{"compound": "Sr3CaN2F2", "space_group": "R-3m", "method": "hybrid DFT (HSE06)", "remark": "doubtful: the cell and its end members may not have kept one structure", "mixing energy relative to Sr2NF and Ca2NF in the Fd-3m structure [meV/atom]": 14.76}
{"compound": "AgGeP", "space_group": "R3m", "method": "PBEsol+SOC", "calculated band-gap energy [eV]": 0.5}
{"compound": "tungsten digermanide", "space_group": "I4/mmm", "method": "DFT (PBEsol)", "V/N [Å³ per atom]": 15}
{"compound": "YInSc2Te2", "space_group": "P4mm", "method": "PET-OMat-S (machine-learned potential)", "remark": "doubtful: the cell is unstable against strain in DFT", "C11 [GPa]": 55.43, "C12 [GPa]": 66.10, "C13 [GPa]": 31.44, "C33 [GPa]": 82.00, "C44 [GPa]": -203.0}